Computed values

amorphous SiO2 with 4.1 OH per nm², band of the rock of CH3 bonded to N (the 2nd highest in wavenumber of 3 such; one mode per cell) at the reacting site before the step O-H* + (O)2Hf(C5H5)(NMe2)* → (O)3Hf(C5H5)* + HNMe2 (earlier: HfCp(NMe2)3 binds at O-H and loses NMe2 as HNMe2, then the grafted group loses NMe2 as HNMe2 to another O-H), 1.5 nm² cell; DFT (PBEsol) (remark: not checked against measurements; one small patch, and a learned potential made the glass; rough, from few k-points); per-cell infrared absorption intensity summed over x and y in the surface plane: 0.2 km/mol
hydroxylated monoclinic HfO2(-111) with terminal and bridging OH densities of 2.3 and 2.3 nm⁻² respectively, band of the skeletal bend at Mo bonded to four F and three O (mixed with the Mo-F stretch of F bonded to Hf and Mo; skeletal bend at Hf bonded to two F and six O; one mode per cell) at the reacting site after the step O-MoF5* + H2O → O-MoF4(OH)* + HF (earlier: MoF6 binds at O-H and loses F as HF), computational cell 1.3 nm² in area; r2SCAN+rVV10 (remark: not checked against measurements; other bonds also changed, which the equation doesn't show; the product may have lower forms; less sure, as it couples to atoms that were held); infrared intensity per cell for polarization perpendicular to the surface: 1.2 km/mol